MACE-MPA-0 (machine-learned potential) run on Sr2ZrTiO6 (Amm2) finished: energy per atom referenced to the P4/mmm structure = -1.39 meV atom⁻¹
WC run on PtNi (No. 221) (remark: doubtful: it includes the strain energy of another functional's geometry) finished: energy per atom referenced to the P4/mmm structure = 87.16 meV atom⁻¹
rSCAN run on TiZrPb₂O₆ (No. 123), started as Cmmm finished: energy per atom referenced to the P4/mmm structure = 0.00 meV atom⁻¹
rigid-ion Morse (force field) run on Zr₂CaBaO₆ (No. 65) finished: energy per atom referenced to the P4/mmm structure = -7.33 meV atom⁻¹